Computed values

crystal & symmetry & functional & bulk modulus [GPa] \\
\hline
trigonal AuGaTe$_2$ & P3m1, trigonal & PET-OMat-S (machine-learned potential) & 41 \\
tetragonal ordered Zr$_{0.5}$Ti$_{0.5}$Cu & P4/mmm, tetragonal & MACE-MPA-0 (machine-learned potential) & 106 \\